crystal; symmetry; method; result
CdCl2; R-3m; DFT (LDA); "C33 24.47 GPa; C44 6.69 GPa; Poisson's ratio from the Hill-averaged bulk and shear moduli 0.297"
AlNO4; P3221; DFT (PBEsol); "C33 213.7 GPa; C44 40.89 GPa; Poisson's ratio from the Hill-averaged bulk and shear moduli 0.296; longitudinal acoustic velocity (polycrystalline average) 6.533 km s⁻¹; transverse acoustic velocity vT in polycrystalline form 3.517 km s⁻¹; θD^el 545.8 K"